P substituting for Mo at the coincidence interface of tetragonal MoSi2(110) with Ru(0001), most stable site, one solute atom per 1.24 nm², matched at 7:19 surface cells, rotated by 4.2°, Ru strained by 1.6% and 1.3% by DFT (r2SCAN) (remark: an idealized interface, with no sites tried inside the Ru) => shortest P-Si distance from the solute 2.40 Å, shortest P-Ru distance from the solute 2.52 Å, shortest P-Mo distance from the solute 2.61 Å, Bader charge of the P solute -1.07 e, Voronoi volume of the P solute 14.4 Å³